Calculated properties

When c-BN (temperature: 300, grain: 20) is calculated with r²SCAN, the highest principal lattice thermal conductivity (LTC) at 300 K from an r2SCAN phonon BTE calculation is 849.69 W/mK, the κ<sub>L</sub> (avg., isotopically pure, 300 K, r2SCAN-BTE) is 1880.04 W/mK, the 4-phonon to total scattering rate ratio for heat-carrying modes (phonon BTE, r2SCAN, 300 K) is 1.0 %, the Λ at κ<sub>cum</sub>/κ<sub>L</sub> = 0.5 (r2SCAN phonon BTE, 300 K) is 316.5 nm, the aa component of the lattice thermal conductivity tensor at 300 K (BTE with r2SCAN force constants) is 849.69 W/mK and the κ<sub>ph</sub>(300 K) parallel to b from the Peierls–Boltzmann equation at the r²SCAN level is 849.69 W/mK. In experiments on BN (F-43m), the thermal conductivity is 6 W/(cm K), or 600 W/(m K) (cubic, polycrystal).

We ran r2SCAN+rVV10 on GeRhTa [F-43m] (temperature: 300, grain: 20) and found that its highest principal lattice thermal conductivity (LTC) at 300 K from an r2SCAN phonon BTE calculation is 30.16 W/mK, its κ<sub>L</sub> (avg., isotopically pure, 300 K, r2SCAN-BTE) is 31.38 W/mK, its 4-phonon to total scattering rate ratio for heat-carrying modes (phonon BTE, r2SCAN, 300 K) is 2.5 %, its Λ at κ<sub>cum</sub>/κ<sub>L</sub> = 0.5 (r2SCAN phonon BTE, 300 K) is 81.6 nm, its aa component of the lattice thermal conductivity tensor at 300 K (BTE with r2SCAN force constants) is 30.16 W/mK and its κ<sub>ph</sub>(300 K) parallel to b from the Peierls–Boltzmann equation at the r²SCAN level is 30.16 W/mK.

When O<sub>8</sub>V<sub>2</sub>Zn<sub>3</sub> [Cmce] (temperature: 300) is calculated with r²SCAN, the highest principal lattice thermal conductivity (LTC) at 300 K from an r2SCAN phonon BTE calculation is 4.01 W/mK, the κ<sub>L</sub> (avg., isotopically pure, 300 K, r2SCAN-BTE) is 3.42 W/mK, the 4-phonon to total scattering rate ratio for heat-carrying modes (phonon BTE, r2SCAN, 300 K) is 8.5 %, the Λ at κ<sub>cum</sub>/κ<sub>L</sub> = 0.5 (r2SCAN phonon BTE, 300 K) is 30.4 nm, the aa component of the lattice thermal conductivity tensor at 300 K (BTE with r2SCAN force constants) is 3.06 W/mK and the κ<sub>ph</sub>(300 K) parallel to b from the Peierls–Boltzmann equation at the r²SCAN level is 3.14 W/mK.

We ran r²SCAN on CuAlS2 [P-4m2] (temperature: 300) and found that its highest principal lattice thermal conductivity (LTC) at 300 K from an r2SCAN phonon BTE calculation is 12.12 W/mK, its κ<sub>L</sub> (avg., isotopically pure, 300 K, r2SCAN-BTE) is 10.97 W/mK, its 4-phonon to total scattering rate ratio for heat-carrying modes (phonon BTE, r2SCAN, 300 K) is 15.7 %, its Λ at κ<sub>cum</sub>/κ<sub>L</sub> = 0.5 (r2SCAN phonon BTE, 300 K) is 194.3 nm, its aa component of the lattice thermal conductivity tensor at 300 K (BTE with r2SCAN force constants) is 12.12 W/mK and its κ<sub>ph</sub>(300 K) parallel to b from the Peierls–Boltzmann equation at the r²SCAN level is 12.12 W/mK.

When AlC<sub>2</sub>N [R3m] (temperature: 300, grain: 20) is calculated with r²SCAN, the highest principal lattice thermal conductivity (LTC) at 300 K from an r2SCAN phonon BTE calculation is 128.54 W/mK, the κ<sub>L</sub> (avg., isotopically pure, 300 K, r2SCAN-BTE) is 122.17 W/mK, the 4-phonon to total scattering rate ratio for heat-carrying modes (phonon BTE, r2SCAN, 300 K) is 1.7 %, the Λ at κ<sub>cum</sub>/κ<sub>L</sub> = 0.5 (r2SCAN phonon BTE, 300 K) is 79.6 nm, the aa component of the lattice thermal conductivity tensor at 300 K (BTE with r2SCAN force constants) is 128.54 W/mK and the κ<sub>ph</sub>(300 K) parallel to b from the Peierls–Boltzmann equation at the r²SCAN level is 128.54 W/mK.

When Mg4CdSb10 [I41] (temperature: 300) is calculated with r2SCAN+rVV10, the highest principal lattice thermal conductivity (LTC) at 300 K from an r2SCAN phonon BTE calculation is 2.57 W/mK, the κ<sub>L</sub> (avg., isotopically pure, 300 K, r2SCAN-BTE) is 2.13 W/mK, the 4-phonon to total scattering rate ratio for heat-carrying modes (phonon BTE, r2SCAN, 300 K) is 11.1 %, the Λ at κ<sub>cum</sub>/κ<sub>L</sub> = 0.5 (r2SCAN phonon BTE, 300 K) is 88.4 nm, the aa component of the lattice thermal conductivity tensor at 300 K (BTE with r2SCAN force constants) is 1.89 W/mK and the κ<sub>ph</sub>(300 K) parallel to b from the Peierls–Boltzmann equation at the r²SCAN level is 1.89 W/mK.

We ran r2SCAN+rVV10 on 2H-S<sub>2</sub>W [P6<sub>3</sub>/mmc] and found that its highest principal lattice thermal conductivity (LTC) at 300 K from an r2SCAN phonon BTE calculation is 201.54 W/mK and its isotope effect P = κ<sub>pure</sub>/κ<sub>nat</sub> − 1 on the lattice thermal conductivity at 300 K in vdW-corrected r2SCAN is 36.6 %.

When CsSbTe2Se2 [P-1] (temperature: 300) is calculated with r2SCAN+rVV10, the highest principal lattice thermal conductivity (LTC) at 300 K from an r2SCAN phonon BTE calculation is 0.60 W/mK, the κ<sub>L</sub> (avg., isotopically pure, 300 K, r2SCAN-BTE) is 0.47 W/mK, the 4-phonon to total scattering rate ratio for heat-carrying modes (phonon BTE, r2SCAN, 300 K) is 14.1 %, the Λ at κ<sub>cum</sub>/κ<sub>L</sub> = 0.5 (r2SCAN phonon BTE, 300 K) is 7.3 nm, the aa component of the lattice thermal conductivity tensor at 300 K (BTE with r2SCAN force constants) is 0.52 W/mK and the κ<sub>ph</sub>(300 K) parallel to b from the Peierls–Boltzmann equation at the r²SCAN level is 0.41 W/mK.

When GePbSnTe<sub>3</sub> [Cm] (temperature: 300) is calculated with r2SCAN+rVV10, the highest principal lattice thermal conductivity (LTC) at 300 K from an r2SCAN phonon BTE calculation is 1.16 W/mK, the κ<sub>L</sub> (avg., isotopically pure, 300 K, r2SCAN-BTE) is 1.01 W/mK, the 4-phonon to total scattering rate ratio for heat-carrying modes (phonon BTE, r2SCAN, 300 K) is 15.5 %, the Λ at κ<sub>cum</sub>/κ<sub>L</sub> = 0.5 (r2SCAN phonon BTE, 300 K) is 7.1 nm, the aa component of the lattice thermal conductivity tensor at 300 K (BTE with r2SCAN force constants) is 1.02 W/mK and the κ<sub>ph</sub>(300 K) parallel to b from the Peierls–Boltzmann equation at the r²SCAN level is 1.04 W/mK.

We ran r2SCAN+rVV10 on ordered Cd<sub>0.5</sub>Zn<sub>0.5</sub>Sb<sub>2</sub> [P4<sub>1</sub>] (temperature: 300) and found that its highest principal lattice thermal conductivity (LTC) at 300 K from an r2SCAN phonon BTE calculation is 4.12 W/mK, its κ<sub>L</sub> (avg., isotopically pure, 300 K, r2SCAN-BTE) is 3.83 W/mK, its 4-phonon to total scattering rate ratio for heat-carrying modes (phonon BTE, r2SCAN, 300 K) is 10.5 %, its Λ at κ<sub>cum</sub>/κ<sub>L</sub> = 0.5 (r2SCAN phonon BTE, 300 K) is 214.9 nm, its aa component of the lattice thermal conductivity tensor at 300 K (BTE with r2SCAN force constants) is 4.12 W/mK and its κ<sub>ph</sub>(300 K) parallel to b from the Peierls–Boltzmann equation at the r²SCAN level is 4.12 W/mK.

We ran r²SCAN on As<sub>12</sub>Fe<sub>3</sub>RhY [P2<sub>1</sub>/m] and found that its highest principal lattice thermal conductivity (LTC) at 300 K from an r2SCAN phonon BTE calculation is 1.95 W/mK.

We ran r²SCAN on AuGaTe<sub>4</sub>Zn<sub>2</sub> [I-42m] (temperature: 300) and found that its highest principal lattice thermal conductivity (LTC) at 300 K from an r2SCAN phonon BTE calculation is 1.58 W/mK, its κ<sub>L</sub> (avg., isotopically pure, 300 K, r2SCAN-BTE) is 1.49 W/mK, its 4-phonon to total scattering rate ratio for heat-carrying modes (phonon BTE, r2SCAN, 300 K) is 27.4 %, its Λ at κ<sub>cum</sub>/κ<sub>L</sub> = 0.5 (r2SCAN phonon BTE, 300 K) is 28.1 nm, its aa component of the lattice thermal conductivity tensor at 300 K (BTE with r2SCAN force constants) is 1.58 W/mK and its κ<sub>ph</sub>(300 K) parallel to b from the Peierls–Boltzmann equation at the r²SCAN level is 1.58 W/mK.